Compound & Symmetry & Case & Functional & Remark & Result \\
\hline
diamond cubic Si & Fd-3m & interstitial Mn, net spin 4 μB at charge +1 and 3 μB at charge 0 & DD-r2SCAN & such values missed their lab check & relaxation energy (charge +1, from the geometry of charge 0) 0.08 eV; Huang Rhys factor (charge +1, from the geometry of charge 0) 3.5; effective phonon energy (charge +1, along the +1/0 configuration coordinate) 23 meV; relaxation energy (charge 0, from the geometry of charge +1) 0.08 eV; Huang Rhys factor (charge 0, from the geometry of charge +1) 3.3; effective phonon energy (charge 0, along the +1/0 configuration coordinate) 23 meV \\
InGaZnO$_{4}$ & P2/m & sulfur incorporated on the oxygen sublattice, with its cations ordered, on the O site with 1 Ga + 3 In neighbours at a mean 2.15 Å, net spin 0 μB at charge +6 and 1 μB at charge +5, in a metastable form at charge +6 & HISS & it has rearranged away from the named sites; the same atoms are lower as another defect; one charge is never the lowest (negative U); an unsure charge correction; from an extrapolated curve; such values missed their lab check & relaxation energy (charge +5, from the geometry of charge +6) 1.93 eV; Huang Rhys factor (charge +5, from the geometry of charge +6) 69 \\
3C-GaP & - & oxygen incorporated on the phosphorus sublattice neighboring zinc incorporated on the gallium sublattice, net spin 1 μB at charge -1 and 0 μB at charge -2 & DD-r2SCAN & one charge is never the lowest (negative U); the pair isn't bound at some charges; such values missed their lab check & relaxation energy (charge -1, from the geometry of charge -2) 1.24 eV; relaxation energy (charge -2, from the geometry of charge -1) 0.45 eV \\
β-Si3N4 & P63/m & Sb on N's site, on the N site with 3 Si neighbours at a mean 1.74 Å, net spin 1 μB at charge +3 and 0 μB at charge +2, in a metastable form at charge +2 & r²SCAN & it has rearranged away from the named sites; such values missed their lab check & relaxation energy (charge +3, from the geometry of charge +2) 0.72 eV; Huang Rhys factor (charge +3, from the geometry of charge +2) 18; effective phonon energy (charge +3, along the +3/+2 configuration coordinate) 32 meV; relaxation energy (charge +2, from the geometry of charge +3) 0.79 eV; Huang Rhys factor (charge +2, from the geometry of charge +3) 18; effective phonon energy (charge +2, along the +3/+2 configuration coordinate) 35 meV \\
4H-SiC & - & fluorine incorporated on the carbon sublattice neighboring a silicon vacancy, on the hexagonal site of C and the quasi-cubic site of Si, net spin 1 μB at charge 0 and 0 μB at charge -1 & r²SCAN & such values missed their lab check & relaxation energy (charge 0, from the geometry of charge -1) 0.27 eV; Huang Rhys factor (charge 0, from the geometry of charge -1) 3.7; effective phonon energy (charge 0, along the 0/-1 configuration coordinate) 63 meV; relaxation energy (charge -1, from the geometry of charge 0) 0.33 eV; Huang Rhys factor (charge -1, from the geometry of charge 0) 4.2; effective phonon energy (charge -1, along the 0/-1 configuration coordinate) 70 meV \\
monoclinic HfO2 & P21/c & interstitial N, net spin 1 μB at charge +2 and 0 μB at charge +1 & r²SCAN & from an extrapolated curve; such values missed their lab check & relaxation energy (charge +2, from the geometry of charge +1) 1.67 eV; Huang Rhys factor (charge +2, from the geometry of charge +1) 51 \\
HfSiO$_{4}$ & I4$_{1}$/amd & phosphorus incorporated on the silicon sublattice, net spin 0 μB at charge +1 and 1 μB at charge 0 & DD-r2SCAN & one charge is never the lowest (negative U); such values missed their lab check & relaxation energy (charge +1, from the geometry of charge 0) 3.31 eV; Huang Rhys factor (charge +1, from the geometry of charge 0) 67; effective phonon energy (charge +1, along the +1/0 configuration coordinate) 47 meV; effective phonon energy (charge 0, along the +1/0 configuration coordinate) 48 meV; emission width at 0 K (hole capture at charge 0) 0.88 eV \\
corundum (Al$_{2}$O$_{3}$) & - & oxygen vacancy, net spin 1 μB at charge +1 and 0 μB at charge 0 & HSE & such values missed their lab check & relaxation energy (charge +1, from the geometry of charge 0) 1.69 eV; Huang Rhys factor (charge +1, from the geometry of charge 0) 27; effective phonon energy (charge +1, along the +1/0 configuration coordinate) 55 meV; relaxation energy (charge 0, from the geometry of charge +1) 1.62 eV; Huang Rhys factor (charge 0, from the geometry of charge +1) 26; effective phonon energy (charge 0, along the +1/0 configuration coordinate) 54 meV \\
wurtzite ZnO & - & oxygen vacancy, net spin 1 μB at charge +1 and 0 μB at charge 0 & DD-r2SCAN & one charge is never the lowest (negative U); such values missed their lab check & relaxation energy (charge +1, from the geometry of charge 0) 1.20 eV; Huang Rhys factor (charge +1, from the geometry of charge 0) 71; effective phonon energy (charge +1, along the +1/0 configuration coordinate) 14 meV; relaxation energy (charge 0, from the geometry of charge +1) 1.15 eV; Huang Rhys factor (charge 0, from the geometry of charge +1) 51; effective phonon energy (charge 0, along the +1/0 configuration coordinate) 19 meV \\
α-quartz SiO$_{2}$ & - & platinum in an interstitial position, net spin 0 μB at charge 0 and 1 μB at charge -1 & HSE & one charge is never the lowest (negative U); from an extrapolated curve; such values missed their lab check & relaxation energy (charge -1, from the geometry of charge 0) 2.13 eV \\
zinc-blende Si$_{0.5}$Ge$_{0.5}$ & - & fluorine in an interstitial position, an ordered alloy, net spin 0 μB at charge +1 and 1 μB at charge 0 & r²SCAN & the same atoms are lower as another defect; one charge is never the lowest (negative U); such values missed their lab check & relaxation energy (charge +1, from the geometry of charge 0) 0.27 eV; Huang Rhys factor (charge +1, from the geometry of charge 0) 16; effective phonon energy (charge +1, along the +1/0 configuration coordinate) 17 meV; effective phonon energy (charge 0, along the +1/0 configuration coordinate) 14 meV; emission width at 0 K (hole capture at charge 0) 0.15 eV \\
bixbyite In2O3 & Ia-3 & Cr on In's site, on the In site with 6 O neighbours at a mean 2.18 Å, net spin 2 μB at charge +1 and 3 μB at charge 0, in a metastable form at charge +1 & HISS & such values missed their lab check & relaxation energy (charge +1, from the geometry of charge 0) 1.00 eV; Huang Rhys factor (charge +1, from the geometry of charge 0) 17; effective phonon energy (charge +1, along the +1/0 configuration coordinate) 54 meV; relaxation energy (charge 0, from the geometry of charge +1) 1.06 eV; Huang Rhys factor (charge 0, from the geometry of charge +1) 19; effective phonon energy (charge 0, along the +1/0 configuration coordinate) 51 meV \\
Ge-I & - & monovacancy, net spin 2 μB at charge -2 and 1 μB at charge -3 & DD-r2SCAN & the spin is unsure; such values missed their lab check & relaxation energy (charge -2, from the geometry of charge -3) 0.04 eV; Huang Rhys factor (charge -2, from the geometry of charge -3) 5.5; effective phonon energy (charge -2, along the -2/-3 configuration coordinate) 8 meV; relaxation energy (charge -3, from the geometry of charge -2) 0.06 eV; Huang Rhys factor (charge -3, from the geometry of charge -2) 5.6; effective phonon energy (charge -3, along the -2/-3 configuration coordinate) 11 meV \\
A-type La$_{2}$O$_{3}$ & - & lanthanum vacancy, net spin 1 μB at charge 0 and 0 μB at charge -1, in a metastable form at charge 0 & r²SCAN & the same atoms are lower as another defect; from an extrapolated curve; such values missed their lab check & relaxation energy (charge 0, from the geometry of charge -1) 0.37 eV; Huang Rhys factor (charge 0, from the geometry of charge -1) 9.2 \\
zinc-blende InP & - & boron in an interstitial position & r2SCAN+rVV10 with HSE06 band edges & a lower state may be missing; unreliable, as a larger cell changes the relaxation energy greatly & relaxation energy (electron capture at charge +3) 0.15 eV; mean phonon energy (electron capture at charge +3) 24 meV \\
2H-AlN & - & nitrogen on the aluminum site, net spin 1 μB at charge +1 and 0 μB at charge 0 & HSE & such values missed their lab check & relaxation energy (charge +1, from the geometry of charge 0) 1.51 eV; Huang Rhys factor (charge +1, from the geometry of charge 0) 24; effective phonon energy (charge +1, along the +1/0 configuration coordinate) 58 meV; relaxation energy (charge 0, from the geometry of charge +1) 0.93 eV; Huang Rhys factor (charge 0, from the geometry of charge +1) 12; effective phonon energy (charge 0, along the +1/0 configuration coordinate) 68 meV \\
zinc-blende GaAs & - & platinum incorporated on the gallium sublattice, net spin 2 μB at charge +1 and 3 μB at charge 0 & HSE & the spin is unsure; such values missed their lab check & relaxation energy (charge +1, from the geometry of charge 0) 0.09 eV; Huang Rhys factor (charge +1, from the geometry of charge 0) 6.5; effective phonon energy (charge +1, along the +1/0 configuration coordinate) 12 meV; relaxation energy (charge 0, from the geometry of charge +1) 0.11 eV; Huang Rhys factor (charge 0, from the geometry of charge +1) 7.0; effective phonon energy (charge 0, along the +1/0 configuration coordinate) 14 meV \\
β-Ga$_{2}$O$_{3}$ & C2/m & arsenic incorporated on the oxygen sublattice, on the O site with 3 Ga neighbours at a mean 1.91 Å, net spin 0 μB at charge +1 and 1 μB at charge 0, in a metastable form at charge +1 & r²SCAN & a lower electronic state was found; one charge is never the lowest (negative U); from an extrapolated curve; such values missed their lab check & relaxation energy (charge 0, from the geometry of charge +1) 1.96 eV \\